First-principles data

Formula; Symmetry; System; lab value; Functional; Remark; Theoretical band gap [eV]
Au2HgSiS3Se; Cm; -; -; HSE06 hybrid DFT; doubtful: it relaxed to a cell whose proportions differ from the given one's by over 8%; 1.58
strontium aluminum niobate (Sr2AlNbO6); Fm-3m; biaxially strained by +1.5% in the (001) plane; -; HSE06 hybrid DFT; -; 4.50
HfVSe3Te; Pm; spins ferromagnetic; -; DFT-LDA; -; 0.00
Bi2ZnBa2; Ibam; -; -; r2SCAN meta-GGA; -; 0.41
RbBrI6; C2/m; in the unit cell of CsBrI6; -; HSE06 hybrid DFT; -; 1.67
Cu4Sc4Se7S; Imm2; -; -; HSE06 hybrid DFT; -; 2.23
Co5Pt2Fe7; P4/mmm; -; -; DFT-LDA; -; 0.00
InVF6; Fm-3m; -; -; TPSS; -; 0.00
CsGeBiI6; P312; -; -; B1WC; -; 3.23
Nb5W4Mo; P4/mmm; -; -; HSE06 hybrid DFT; -; 0.00
W3MoTe8; P-1; -; -; HSE12s; -; 0.00
B2 FeCo; -; -0.8% strain applied along the [001] axis; unstrained FeCo (phase not stated): band gap 0 eV (metallic, no gap); HSE06 hybrid DFT; -; 0.00
AlIn3N2As2; Pm; -; -; r2SCAN meta-GGA; -; 0.00
BiBa2Li2Sb; Imma; biaxially strained by -2% in the (001) plane; -; HSE06 hybrid DFT; -; 0.62
BiNa2RbHg3As; P3m1; -; -; WC; -; 0.00
BeHg3S4; P-43m; +2.4% biaxial strain in the (001) plane; -; HSE06 hybrid DFT; -; 1.30